CdZn4S2Te3 (Cm)
functional: PET-OMAD-S+D3(BJ) (machine-learned potential)
bulk modulus: 60 GPa

CoRh (Amm2)
functional: DFT (PBEsol)
bulk modulus: 241 GPa

CdAu2SiTe4 (I-42m, tetragonal)
functional: N12
bulk modulus: 51 GPa

SnCs2Sb2 (Ibam, orthorhombic)
functional: DFT (PBEsol)
bulk modulus: 14 GPa

Pb2MgS3 (Immm, orthorhombic)
functional: DFT (PBEsol)
bulk modulus: 63 GPa

SiO2 (C222_1, orthorhombic), at 2 GPa
functional: r2SCAN meta-GGA
bulk modulus: 30 GPa
observed: SiO2 (amorphous, fused silica) at ambient pressure: bulk modulus = 36.6 GPa

Ni2PdCo2 (C2/m, monoclinic)
functional: DFT (PBEsol)
bulk modulus: 224 GPa

In3TlH4S4 (P1, triclinic)
functional: rVV10
bulk modulus: 15 GPa

NaICl6 (R-3)
functional: vdW-DF-C09
bulk modulus: 26 GPa

ScNiCuZn (F-43m)
functional: PET-OMat-S (machine-learned potential)
bulk modulus: 112 GPa

HfY2MgO6 (R3, rhombohedral)
functional: SevenNet-0 (machine-learned potential)
bulk modulus: 124 GPa

HfPtPdZn (I-4m2)
functional: DFT (PBEsol)
bulk modulus: 188 GPa

Mg3Ba3SbAs2H3 (R3, rhombohedral)
functional: DFT (PBEsol)
bulk modulus: 39 GPa

Pd2Si (Fm-3m)
functional: HSE06 hybrid DFT
bulk modulus: 173 GPa

GaLaSe2 (R-3m, rhombohedral)
functional: WC
bulk modulus: 41 GPa

AgCuMgSnTe4 (I-4)
functional: MACE-MPA-0 (machine-learned potential)
bulk modulus: 38 GPa

In3HfY2 (P4/mmm, tetragonal)
functional: DFT (PBEsol)
bulk modulus: 76 GPa

L21 SnPd2Hf
functional: MACE-MPA-0 (machine-learned potential)
bulk modulus: 146 GPa

SiGe3C4 (P-43m)
functional: DFT (PBEsol)
bulk modulus: 195 GPa

HfTi2MoN4 (P3m1)
functional: MACE-MPA-0 (machine-learned potential)
bulk modulus: 270 GPa

Zn3AuCu2Pd6 (Cmmm, orthorhombic)
functional: r2SCAN meta-GGA
bulk modulus: 164 GPa

Ba2GeSiN4 (I-4, tetragonal)
functional: PET-OMAD-S+D3(BJ) (machine-learned potential)
bulk modulus: 127 GPa

Mg3BN3 (P4/mmm)
functional: HSE06 hybrid DFT
bulk modulus: 126 GPa

SnAg2S2Se (Cmc2_1, orthorhombic)
functional: PET-OMat-S (machine-learned potential)
bulk modulus: 45 GPa